First-principles data

Within DFT (PBEsol), Mg3Au (#194) (-0.8% biaxial strain parallel to (0001)) is found to have a density of states within about 0.2 eV of the Fermi level of 0.298 states/eV per atom, an energy relative to the unstrained cell of 1.326 meV/atom and a mean in-plane stress, positive in tension of -1.284 GPa.
orthorhombic tridymite (SiO2) (C2221) (-1% uniaxial strain along [001]) was studied in MACE-MPA-0 (machine-learned potential), where its energy relative to the unstrained cell equals 0.304 meV/atom and its uniaxial stress, positive in tension equals -0.635 GPa.
Within DFT (PBEsol), Ga2AlN3 (#8) (+4.5% biaxial strain parallel to (100)) is found to have a volume of 11.7 Å³/atom.
HfZrNb3CN4 (#44) (-2% biaxial strain parallel to (001)) was studied in DFT (LDA), where its density of states within about 0.2 eV of the Fermi level equals 0.387 states/eV per atom.
Within PBEsol+U, Mg3FeF8 (#65) ([010]–[100] shear strain: +1.8%) is found to have a largest spin moment on one atom of 3.811 μB.
PbSi5Ge6 (#5) was studied in DFT (PBEsol), where its volume equals 22.6 Å³/atom.
MgAl2CGe (#156) ([0001] axis strained uniaxially by +2.4%) was studied in DFT (r2SCAN), where its mean transverse strain equals -0.496 %.
MnNi5O8 (#216) was studied in PBE+U, where its lattice constant a equals 8.335 Å.